Computed values

At the r²SCAN level, Ta at the Σ19 (331)[1-10] symmetric tilt grain boundary in fcc Cu (substituting for Cu on the boundary plane, one solute atom per 1.11 nm²) (remark: this method missed its lab check) shows a segregation energy relative to a substitutional site in bulk Cu (negative = favorable segregation) of -0.31 eV.